BPSG with an atomic ratio B:P:Si = 3:2:14 (modeled as Si28B6P4O75), reaction P=O + H2 → P(H)-OH of one molecule with one P=O bond, at one 1.46 Å bond picked for a low transition state, with the attacked P bonded to O at 1.46, O at 1.56, O at 1.57 and O at 1.58 Å, and the double bond's O to 1 P by r2SCAN+rVV10 (remark: the glass is a bond-switching model; other bonds change too; the highest of 2 saddles) -> transition-state ΔZPE with respect to the free molecule and the bare glass 0.17 eV
O-back-bonded Si dangling bond (two Si neighbours plus one O) near SiO2 on Si(001), model 3, 0.7 Å into the Si from interface 2, total charge 0, reaction: Si-H + H′2 → Si-H′ + HH′ by hybrid DFT (HSE06) (remark: one path at one site in one model; the products have a lower arrangement; this method missed its lab check) -> Ea,rev 1.41 eV, EFS − EIS 0.03 eV